r2SCAN+rVV10 gives SrLa2As2 [P4/mbm] a quadrupole coupling size (La) of 53.7 MHz, a highest NQR line (La) of 11.3 MHz, a field gradient Vzz (As) of 1.88 ×10²¹ V/m², a field gradient's asymmetry (As) of 0.43, a quadrupole coupling size (As) of 14.1 MHz and a highest NQR line (As) of 7.28 MHz.
r2SCAN predicts that Y3RhIr2Zn3 [P-62m] has a quadrupole coupling size (Ir) of 416 MHz and a highest NQR line (Ir) of 208 MHz.
r2SCAN gives NbIrP [P-62m] a quadrupole coupling size (Ir) of 282 MHz and a highest NQR line (Ir) of 142 MHz.
r2SCAN predicts that Sr2IrZn7 [P-4m2] has a quadrupole coupling size (Ir) of 91.7 MHz and a highest NQR line (Ir) of 45.9 MHz.
r2SCAN predicts that NbPd6Au2 [P42/mnm] has a quadrupole coupling size (Au) of 141 MHz and a highest NQR line (Au) of 71.1 MHz.
r2SCAN gives MnPd6Au2 [P-1] a quadrupole coupling size (Au) of 65.0 MHz and a highest NQR line (Au) of 33.3 MHz.
r2SCAN gives TiIrPd [Cmcm] a quadrupole coupling size (Ir) of 325 MHz and a highest NQR line (Ir) of 171 MHz.
r2SCAN gives Cu2Au2Bi [P4/mbm] a quadrupole coupling size (Au) of 179 MHz and a highest NQR line (Au) of 89.3 MHz.
r2SCAN predicts that BaAu2In5 [C2/m] has a quadrupole coupling size (Au) of 76.3 MHz and a highest NQR line (Au) of 42.0 MHz.
r2SCAN+rVV10 predicts that La2Ir [P-3m1] has a quadrupole coupling size (Ir) of 42.7 MHz and a highest NQR line (Ir) of 21.3 MHz.
r2SCAN gives CaIrVO6 [C2/c] a quadrupole coupling size (Ir) of 246 MHz and a highest NQR line (Ir) of 130 MHz.
r2SCAN predicts that Pd3Au3Ga2 [P-62m] has a quadrupole coupling size (Au) of 103 MHz and a highest NQR line (Au) of 52.4 MHz.
r2SCAN gives Sr2PdAuAs2 [P-6m2] a quadrupole coupling size (Au) of 520 MHz and a highest NQR line (Au) of 260 MHz.
r2SCAN gives SrPt2AlSn [P4/nmm] a quadrupole coupling size (Al) of 0.253 MHz and a highest NQR line (Al) of 0.076 MHz.
r2SCAN predicts that Pt2AgB [Cmcm] has a quadrupole coupling size (B) of 0.273 MHz and a highest NQR line (B) of 0.138 MHz.
r2SCAN+rVV10 predicts that PdAu2Bi2Sb2 [C2/m] has a quadrupole coupling size (Au) of 183 MHz and a highest NQR line (Au) of 92.7 MHz.
r2SCAN predicts that Cu2Au2In [C2/m] has a quadrupole coupling size (Au) of 68.1 MHz and a highest NQR line (Au) of 35.0 MHz.
r2SCAN+rVV10 predicts that BaOsO4Br [C2/m] has a quadrupole coupling size (Os) of 443 MHz and a highest NQR line (Os) of 223 MHz.
r2SCAN predicts that K3Na2HgF9 [P-3m1] has a quadrupole coupling size (Hg) of 35.1 MHz and a highest NQR line (Hg) of 17.5 MHz.
r2SCAN predicts that YRhAu2 [P4/mmm] has a quadrupole coupling size (Au) of 167 MHz and a highest NQR line (Au) of 95.8 MHz.
r2SCAN gives BaIr2P2 [C2/c] a quadrupole coupling size (Ir) of 338 MHz and a highest NQR line (Ir) of 187 MHz.
r2SCAN+rVV10 predicts that BaAu2S2 [I41/amd] has a quadrupole coupling size (Au) of 677 MHz and a highest NQR line (Au) of 342 MHz.
r2SCAN predicts that TiIrPdZn [I-4m2] has a quadrupole coupling size (Ir) of 123 MHz and a highest NQR line (Ir) of 61.7 MHz.
r2SCAN predicts that Sr4AgAu [P4/mmm] has a quadrupole coupling size (Au) of 54.5 MHz and a highest NQR line (Au) of 27.3 MHz.
r2SCAN gives Ni2AuAl2 [P4/mbm] a quadrupole coupling size (Au) of 113 MHz and a highest NQR line (Au) of 56.6 MHz.
r2SCAN gives TaV5Ir2 [P-4m2] a quadrupole coupling size (Ir) of 67.3 MHz and a highest NQR line (Ir) of 33.7 MHz.
r2SCAN gives SrIrIn4 [Pmma] a quadrupole coupling size (Ir) of 26.0 MHz and a highest NQR line (Ir) of 14.5 MHz.
r2SCAN gives MgVRhIr [P4mm] a quadrupole coupling size (Ir) of 297 MHz and a highest NQR line (Ir) of 148 MHz.
r2SCAN+rVV10 predicts that KHgScCl6 [P-31c] has a quadrupole coupling size (Hg) of 21.8 MHz and a highest NQR line (Hg) of 10.9 MHz.
r2SCAN+rVV10 predicts that MgHgZn2Se4 [I-42m] has a quadrupole coupling size (Hg) of 42.1 MHz and a highest NQR line (Hg) of 21.0 MHz.
r2SCAN predicts that NaYb2OsO6 [Pmn21] has a quadrupole coupling size (Os) of 156 MHz and a highest NQR line (Os) of 77.9 MHz.
r2SCAN predicts that Sc4CoIn [Immm] has a quadrupole coupling size (In) of 166 MHz and a highest NQR line (In) of 27.4 MHz.